DFT results

Zr2Zn3Al3 (space group Pmmm), Hf at the Zr position, 1 in 8
functional: r2SCAN
substitutional energy: 0.4 eV

Hf2SeTe3 (space group P-3m1), neutral Hf interstitial, 36-atom cell, from the pure elements
functional: SevenNet-0+D3(BJ) (machine-learned potential)
energy of formation: -0.8 eV

Y2CoNi3As4 (space group C222), Cu at the Ni position (5-fold site), 1 in 9
functional: r2SCAN
substitutional energy: 0.9 eV

LaCoGe2 (space group Cmcm)
functional: LDA
remark: doubtful: it includes the strain energy of another functional's geometry
E_f: -0.7 eV atom⁻¹

FeRh2Se4 (space group P-1), Cr at the Fe position, 1 in 4
functional: PBEsol
substitutional energy: -0.3 eV

In2PAs (space group Pca2_1), neutral P monovacancy, 32-atom cell
functional: HSE06
calculated maximum bandgap in the neighbourhood of the Fermi energy: 0.272 eV
calculated electronic gap between occupied and empty levels: 0.000 eV

Sc4Pt2PdAg (space group R-3m), neutral Pt-on-Pd antisite, 32-atom cell, from the pure elements
functional: r2SCAN
energy of formation: -0.7 eV

Ti2CO (space group I4_1/amd), Si at the C position, 1 in 8
functional: PBEsol
average DOS within approximately ±0.4 eV of the Fermi level: 0.402 states/eV per atom